{"compound": "KMgAs", "space_group": "P63mc", "system": "(11-20) surface, 6.7 Å film", "method": "MACE-MPA-0 (machine-learned potential)", "surface energy γ [J m⁻²]": 0.5}
{"compound": "CaHF (calcium hydride fluoride)", "space_group": "#216", "system": "(110) surface, 11.6 Å thick film", "method": "SevenNet-l3i5 (machine-learned potential)", "surface energy γ [J m⁻²]": 0.5}
{"compound": "LaNbO₄ (lanthanum niobate)", "space_group": "#88", "system": "(001) surface, 14.7 Å thick film", "method": "DFT (LDA)", "remark": "doubtful: it includes the strain energy of another functional's geometry", "surface energy γ [J m⁻²]": 0.9}
{"compound": "(0001) WMo₂ surface", "space_group": "#164", "system": "8.2 Å thick film", "method": "DFT (r2SCAN)", "surface energy γ [J m⁻²]": 3.4}